compound, space group, functional, Hill shear modulus [GPa], Hill-averaged Young's modulus [GPa], Γ-point frequency of the computational cell's topmost phonon branch [cm-1], isotropic Poisson ratio (VRH), polycrystalline P-wave velocity [km s⁻¹], vt (polycrystal) [km s⁻¹]
AuSe3SrY, Cmcm, PET-OMAD-S (machine-learned potential), 17.65, 47.38, 187.5, 0.342, 3.261, 1.598